Computed values

crystal; space group; system; method; remark; result
amorphous Si2N2O with 1.7 NH2, 3.4 OH and 3.4 NH per nm²; -; reaction O-H* + Ru(EtCp)2 → O-Ru(EtCp)* + EtCpH (Ru(EtCp)2 = bis(ethylcyclopentadienyl)ruthenium), 1.18 nm² cell; r2SCAN+rVV10; "not checked against measurements; its edge-sharing tetrahedra may be unusually reactive; one patch of a glass that a learned potential made; the slab has a lower form"; "reaction energy from the separated reactants to the adsorbed products 0.45 eV; reaction energy to the fully separated products, referenced to the separated reactants 2.13 eV; reaction energy including product desorption, relative to the separated reactants, with the surface annealed 2.03 eV; byproduct desorption energy, E_des 1.69 eV"
polar Pca2₁ phase of Hf₀.₅Zr₀.₅O₂ with 3.12 cat.% Lu and 3.12 cat.% Ta; -; zero pressure, one Hf₁₅Zr₁₅LuTaO₆₄ SQS; LDA; not checked against measurements; "Hill average of the bulk modulus, KH 230 GPa; arithmetic mean of the Voigt and Reuss shear moduli 114 GPa"
reaction BC* → B* + C* on Ni-terminated δ-Ni2Si(100) (axes b < a < c); -; -; harmonic transition-state theory on optB88-vdW//rev-vdW-DF2; the same calculation in rev-vdW-DF2 missed its lab check on barriers; "log10(kf/s⁻¹) at 200 °C -1.3; log10(kf/s⁻¹) at 300 °C 1.2; log10(kf/s⁻¹) at 400 °C 3.0; log10 of the reverse reaction rate per site in s⁻¹ at unit coverages and 300 °C 7.3"
the gas-phase ion-pair formation e⁻ + GaMe2(SiMe3) → GaMe2⁺ + SiMe3⁻ + e⁻; -; -; PBE0-D3(BJ)//ωB97X-D3(BJ); not checked against measurements; thermochemical threshold at 0 K 8.04 eV
cubic SiC (3C, F-43m) doped with 4.5×10²⁰ cm⁻³ N (0.926% of the C sites); -; periodic neutral impurities, r2SCAN lattice of the undoped host, spin-orbit coupling neglected; LAK on r2SCAN geometries; not checked against measurements; electron–dopant scattering potential (rms matrix element × cell volume) for states 1.44 Å⁻¹ apart and 0.00 eV from the band edge 48 eV Å³
dissociation of adsorbed N₂H₄ into 2 adsorbed NH₂ on Ir(211); -; -; RPBE//rev-vdW-DF2; not checked against measurements; energy change of the surface reaction, each species adsorbed on its own -2.45 eV
reaction of aqueous HCl with Si(SiH₃)₃-H (a cluster model of silicon) that breaks the Si-H bond; -; extra explicit H2O: 3, etchant: 1 mol/L, preassociated, pathway: direct, no adduct; r2SCAN-D4/SMD//B3LYP-D4; "this method missed its lab check; the change with temperature is unreliable"; log₁₀(k_TST/s⁻¹) per bond (80 °C, [preassociated etchant] = 1 M) -2.5
bare Mo(110) surface; -; "reaction Mo(NtBu)2(NMe2)2 → Mo(NtBu)(NMe2)2* + NtBu* (Mo(NtBu)2(NMe2)2 = bis(tert-butylimido)bis(dimethylamido)molybdenum) at a full inhibitor layer of (dimethylamino)trimethylsilane (bound by SiMe3(NMe2) → SiC5H14N* + ½ H2; 2.0 per nm²), less one molecule per cell,, 1.54 nm² supercell"; r2SCAN+rVV10; the inhibitors move aside, over an unknown barrier; "shorter of the two reacting Mo-N distances at the TS 2.20 Å; larger reactive Mo-N separation at the transition state 2.71 Å; reacting Mo-Mo distance at the TS 2.94 Å"
amorphous indium gallium oxide with an atomic In:Ga ratio of 1:1; -; "O atom (neighbours Ga at 1.86 Å (which has 3 O), In at 2.20 Å (6 O), In at 2.21 Å (6 O), In at 2.40 Å (6 O); 3.1 Å from the defect) at an O vacancy (charge +1; the missing O was bonded to 1 In and 2 Ga; nearest metals Ga at 1.7 Å, In at 1.9 Å, Ga at 2.6 Å, Ga at 3.3 Å and In at 3.4 Å)"; r2SCAN; "not checked against measurements; a learned potential made the glass; this form is never the stable one in HSE06"; "A_iso(¹⁷O) -23.6 MHz; smallest-magnitude principal value of the ¹⁷O hyperfine tensor -16.4 MHz; ¹⁷O hyperfine principal value (intermediate in magnitude) -16.5 MHz; largest-magnitude principal value of the ¹⁷O hyperfine tensor -37.7 MHz"
Zr-doped BaTiO₃ perovskite (7 Zr replacing Ti per 8 f.u.); -; space group P1, single quasi-random configuration, relaxed stress-free cell, referred to pseudocubic axes a ≤ b ≤ c; PBEsol; not checked against measurements; "unit-cell edge length a 4.154 Å; unit-cell dimension b 4.155 Å; lattice constant c 4.155 Å; volume per f.u. 71.71 Å³; average bond angle at anions shared by neighboring octahedra 172.9 degrees; maximum lattice angle deviation from 90° 0.1 degrees"
(001)-oriented monoclinic HfO₂ after surface hydroxylation (7.6 × 10¹⁴ OH/cm² in bridging sites); -; "surface O atom (bonded to 3 Hf; 1.7 Å below the surface's top heavy atom; one of 4 alike)"; r2SCAN ΔSCF on r2SCAN+rVV10 geometries; its lab check passed, but had no case like this; "O 1s binding energy (referenced to the vacuum level, calibrated to one measured line) 535.20 eV; oxygen 1s core-electron binding energy shift (ΔCEBE) from the same level in the substrate -0.10 eV; O 1s CLS in the initial-state approximation, relative to the substrate peak -0.23 eV; core-hole screening contribution to the O 1s BE shift relative to the substrate signal 0.13 eV"
(0001) Al₀.₂₅Ga₀.₇₅N capped with Al₂O₃; -; "Al atom (bonded to 3 O at 1.71 to 2.20 Å and 1 N at 1.90 Å; 2.5 Å from the defect's centre; 1.0 Å into the amorphous Al2O3 from the interface at the N face (000-1) of Al0.25Ga0.75N) at an O vacancy (charge +2; 1.1 Å into the amorphous Al2O3 from the interface at the N face (000-1) of Al0.25Ga0.75N) in a stack"; PBEsol ΔSCF on HSE06 geometries; "atoms' shifts narrowly missed their lab check; one small model of the interface; the glass has partly ordered; includes a wider rearrangement of the stack; the frozen core made Al's shifts 12% off in test molecules; includes this model's interface dipole; not converged with the cell's size"; "Al 2p binding energy shift referenced to the average in the interior of defect-free Al₀.₂₅Ga₀.₇₅N 2.34 eV; Al 2p core-level shift in the initial-state approximation, relative to the average for atoms inside the Al₀.₂₅Ga₀.₇₅N in the absence of the defect 2.10 eV"
NiAl; #221; under (110)[11̄1] shear, all other stress components relaxed; r2SCAN; -; "smallest nickel–nickel separation at maximum stress between atoms that were neighbours at zero strain 2.58 Å; maximum Ni-Ni distance at maximum stress among pairs that are neighbors at zero strain 3.53 Å; smallest aluminum–aluminum separation at maximum stress between atoms that were neighbours at zero strain 2.58 Å; maximum Al-Al distance at maximum stress among pairs that are neighbors at zero strain 3.53 Å; minimum Ni–Al distance at maximum stress among atoms that are neighbors in the unstrained crystal 2.48 Å; longest Ni-Al distance at maximum stress among pairs that are neighbours in the undeformed lattice 2.68 Å"
gas-phase dissociation TiEtCl3⁺ → TiEtCl2 + Cl⁺; -; -; ωB97M-V//ωB97X-D3(BJ); not checked against measurements; dissociation energy at 0 K 7.74 eV
Al(CH3)Cl2 adsorbed on Al-terminated RuAl(100); -; -; detailed balance with unit sticking on rev-vdW-DF2; this method missed its lab check on binding energies; "log10 k_des(200 °C) in s⁻¹ -4.9; log10 k_des(300 °C) in s⁻¹ -1.0; log10 k_des(400 °C) in s⁻¹ 1.8"
(100)-oriented orthorhombic Hf₀.₅Zr₀.₅O₂ on amorphous SiO₂; -; "Hf atom (bonded to 7 O at 2.06 to 2.46 Å; 2.0 Å from the defect's centre; 1.4 Å into the orthorhombic Hf0.5Zr0.5O2 from the interface) at an O vacancy (charge +2; 0.3 Å into the orthorhombic Hf0.5Zr0.5O2 from the interface) in a stack"; HSE06; "one small model of the interface; the alloy is an ordered stand-in; includes a wider rearrangement of the stack; atoms move off their sites; the defect has rebonded away from its first site"; ground-state intrinsic atomic orbital charge q_IAO of Hf 1.59 e
gas-phase silyl group transfer between MoBr₄ and SiH₄ producing Mo(SiH₃)Br₃ and HBr; -; -; transition-state theory with Eckart tunneling on PW6B95-D3(BJ)//ωB97X-D3(BJ); not checked against measurements; "log10(k∞/cm³ molecule⁻¹ s⁻¹) at 100 °C -29.7; log10(k∞/cm³ molecule⁻¹ s⁻¹) at 200 °C -26.0; log10(k∞/cm³ molecule⁻¹ s⁻¹) at 300 °C -23.5; log10(k∞/cm³ molecule⁻¹ s⁻¹) at 400 °C -21.7"
the gas-phase reaction Ru(CO)4(OH2) → Ru(CO)3(OH2) + CO; -; -; r2SCAN-D4//PBE0-D3(BJ); this method missed its lab check; BDE at 298 K 120.1 kJ/mol
In-Ga-Zn oxide (amorphous, 2:1:1 metal atomic ratio); -; "In atom (bonded to 6 O and 1 H; to 6 O without the defect; 2.32 Å from the defect) at interstitial H (charge -1; as H on metal; nearest metals Ga at 1.5 Å, In at 2.3 Å, In at 2.9 Å, In at 3.1 Å and In at 3.3 Å)"; r2SCAN; "not checked against measurements; a learned potential made the glass; usually not the lowest form at this charge; includes a lasting rearrangement of the glass; without the cell's charged background, about 0.2 eV higher per unit of positive charge; with the core hole its sign may differ"; "initial-state In 1s core-level binding energy shift relative to the In average in the defect-free film 0.16 eV; ΔEB(In 1s, initial state) with respect to the same site in the defect-free cell 0.76 eV"
hcp Ru(0001) / Os2Al3-type Os2Al3(110) junction; -; bottom-up sequence, lattice matching 15:3 (surface cells), largest strain 1.3%, in-plane rotation of close-packed rows 26° per successive crystal; r2SCAN + Landauer transport; "this method missed its lab check on sharp joins of pure metals; an idealized interface"; "areal resistance 1.95 fΩ m²; ⟨R⟩ for electrons impinging from the bottom Ru lead 81.3 %; mean backscattering probability for electrons from the upper Os₂Al₃ 42.4 %; areal Landauer conductance 0.3174 ×10¹⁵ S/m²"
cassiterite (SnO₂); -; W(Sn) center, +2 charge state, 1 × 10²⁰ defects per cm³, excluding scattering by free carriers, isotropic average; PBEsol (partly with r2SCAN force constants) + T-matrix and Boltzmann transport; "the same calculation in r2SCAN missed its lab check on dopants that give free carriers; the change in the bonds probably reaches beyond the atoms calculated"; κL (300 K, defect mass perturbation only) 34.6 W/m·K
wurtzite-type AlN with gadolinium substituted on 8.33% of the cation sites; -; (0001) thin film under 0% biaxial strain, one quasirandom Al₄₄Gd₄N₄₈ supercell; r2SCAN+rVV10; this method missed its lab check; "optical dielectric constant normal to the c-axis 4.53; extraordinary component of the high-frequency dielectric tensor, E ∥ c 4.69"
gas-phase reaction SiCl(CH3)3 + Si(NH2)3 → Si(CH3)3 + SiCl(NH2)3; -; "second reactant: a molecular model of a K centre, which is a threefold Si with an unpaired electron; surface modeled: silicon nitride"; ωB97M-V//ωB97X-D3(BJ); not checked against measurements; "molar reaction enthalpy ΔrH at T = 298 K -6.0 kJ/mol; molar Gibbs energy change on reaction at 100 °C and a pressure of 1 bar -4.9 kJ/mol; molar Gibbs energy change on reaction at 200 °C and a pressure of 1 bar -4.6 kJ/mol; molar Gibbs energy change on reaction at 300 °C and a pressure of 1 bar -4.4 kJ/mol; molar Gibbs energy change on reaction at 400 °C and a pressure of 1 bar -4.2 kJ/mol"
gaseous InMe2(nBu); -; name: butyldimethylindium; PBE0-D3(BJ)//ωB97X-D3(BJ); not checked against measurements; "vertical ionisation energy (VIE) 8.31 eV; adiabatic ionization energy 7.32 eV; EA_ad 0.26 eV; vertical detachment energy of the anion 0.99 eV"